{"formula": "amorphous indium gallium zinc oxide with an atomic ratio of In:Ga:Zn = 5:1:6", "case": "Ga atom (bonded to 5 O; to 4 O without the defect; 2.53 Å from the defect) at interstitial H (charge -1; as a hydroxyl; nearest metals Ga at 2.4 Å, In at 2.5 Å, Ga at 2.5 Å, Zn at 2.6 Å and Zn at 2.6 Å)", "xc": "DFT (r2SCAN)", "remark": "not checked against measurements; a learned potential made the glass; it may ionize in a larger cell; metals trap two of the electrons, and in HSE06 such forms are almost never as stable as charge +1; includes a lasting rearrangement of the glass; without the cell's charged background, about 0.2 eV higher per unit of positive charge; with the core hole its sign may differ", "initial-state Ga 1s binding-energy shift (relative to its element's mean in the defect-free film) [eV]": 0.23, "initial-state Ga 1s binding-energy shift (relative to the same atom without the defect) [eV]": -0.14}
{"formula": "non-crystalline Ga-Zn oxide of metal composition Ga:Zn = 1:1", "case": "Ga atom (bonded to 4 O; 3.69 Å from the defect) at an O vacancy holding one H (charge +1; as H on metal; the missing O was bonded to 2 Ga and 1 Zn; nearest metals Ga at 1.8 Å, Zn at 2.0 Å, Ga at 2.8 Å, Ga at 3.5 Å and Ga at 3.6 Å)", "xc": "DFT (r2SCAN)", "remark": "not checked against measurements; a learned potential made the glass; without the cell's charged background, about 0.2 eV higher per unit of positive charge; with the core hole its sign may differ", "initial-state Ga 1s binding-energy shift (relative to its element's mean in the defect-free film) [eV]": -0.12, "initial-state Ga 1s binding-energy shift (relative to the same atom without the defect) [eV]": 0.12}
{"formula": "amorphous Ga-Zn oxide (Ga:Zn = 2:1)", "case": "Ga atom (bonded to 4 O; 2.81 Å from the defect) at an O vacancy (charge 0; the missing O was bonded to 3 Ga; nearest metals Ga at 1.4 Å, Ga at 1.5 Å, Ga at 2.8 Å, Ga at 3.4 Å and Ga at 3.6 Å)", "xc": "DFT (r2SCAN)", "remark": "not checked against measurements; a learned potential made the glass; includes a lasting rearrangement of the glass; with the core hole its sign may differ", "initial-state Ga 1s binding-energy shift (relative to its element's mean in the defect-free film) [eV]": -0.08, "initial-state Ga 1s binding-energy shift (relative to the same atom without the defect) [eV]": -0.14}
{"formula": "amorphous In-Ga oxide (In:Ga = 1:2)", "case": "Ga atom (bonded to 5 O; to 6 O without the defect; 2.10 Å from the defect) at an O vacancy (charge 0; the missing O was bonded to 2 In and 2 Ga; nearest metals In at 1.8 Å, Ga at 2.1 Å, Ga at 2.1 Å, In at 2.6 Å and Ga at 3.3 Å)", "xc": "DFT (r2SCAN)", "remark": "not checked against measurements; a learned potential made the glass; with the core hole its sign may differ", "initial-state Ga 1s binding-energy shift (relative to its element's mean in the defect-free film) [eV]": 0.22, "initial-state Ga 1s binding-energy shift (relative to the same atom without the defect) [eV]": 0.50}
{"formula": "amorphous indium gallium zinc oxide with an atomic ratio of In:Ga:Zn = 1:1:4", "case": "Ga atom (bonded to 4 O; 3.70 Å from the defect) at an O vacancy (charge 0; the missing O was bonded to 3 Zn; nearest metals Zn at 1.6 Å, Zn at 1.7 Å, Zn at 2.1 Å, Zn at 3.0 Å and Zn at 3.0 Å)", "xc": "DFT (r2SCAN)", "remark": "not checked against measurements; a learned potential made the glass; with the core hole its sign may differ", "initial-state Ga 1s binding-energy shift (relative to its element's mean in the defect-free film) [eV]": -0.06, "initial-state Ga 1s binding-energy shift (relative to the same atom without the defect) [eV]": -0.04}
{"formula": "non-crystalline In-Ga oxide of metal composition In:Ga = 1:1", "case": "Ga atom (bonded to 5 O; 3.36 Å from the defect) at interstitial H (charge -1; as H on metal; nearest metals Ga at 1.8 Å, In at 2.1 Å, In at 2.3 Å, In at 3.0 Å and Ga at 3.3 Å)", "xc": "DFT (r2SCAN)", "remark": "not checked against measurements; a learned potential made the glass; usually not the lowest form at this charge; without the cell's charged background, about 0.2 eV higher per unit of positive charge; with the core hole its sign may differ", "initial-state Ga 1s binding-energy shift (relative to its element's mean in the defect-free film) [eV]": 0.12, "initial-state Ga 1s binding-energy shift (relative to the same atom without the defect) [eV]": -0.02}
{"formula": "amorphous indium gallium zinc oxide with an atomic ratio of In:Ga:Zn = 2:3:1", "case": "Ga atom (bonded to 4 O; 3.54 Å from the defect) at an O vacancy holding one H (charge -1; as H on metal; the missing O was bonded to 1 In and 2 Ga; nearest metals Ga at 1.7 Å, In at 1.8 Å, Ga at 2.1 Å, Ga at 3.0 Å and Ga at 3.5 Å)", "xc": "DFT (r2SCAN)", "remark": "not checked against measurements; a learned potential made the glass; the structure isn't a minimum in HSE06; metals trap two of the electrons, and in HSE06 such forms are almost never as stable as charge +1; includes a lasting rearrangement of the glass; without the cell's charged background, about 0.2 eV higher per unit of positive charge; with the core hole its sign may differ", "initial-state Ga 1s binding-energy shift (relative to its element's mean in the defect-free film) [eV]": 0.15, "initial-state Ga 1s binding-energy shift (relative to the same atom without the defect) [eV]": -0.18}
{"formula": "amorphous Ga-Zn oxide (Ga:Zn = 5:1)", "case": "Ga atom (neighbours O at 1.84, 1.84 and 1.87 Å; H at 1.60 Å; nearest metal Zn at 2.97 Å; 1.6 Å from the defect) at an O vacancy holding one H (charge +1; as H on metal; the missing O was bonded to 3 Ga; nearest metals Ga at 1.9 Å, Ga at 2.0 Å, Ga at 2.3 Å, Ga at 3.4 Å and Ga at 3.4 Å)", "xc": "DFT (r2SCAN)", "remark": "not checked against measurements; a learned potential made the glass; without the cell's charged background, about 0.2 eV higher per unit of positive charge; with the core hole its sign may differ", "initial-state Ga 1s binding-energy shift (relative to its element's mean in the defect-free film) [eV]": 0.45, "initial-state Ga 1s binding-energy shift (relative to the same atom without the defect) [eV]": 0.43}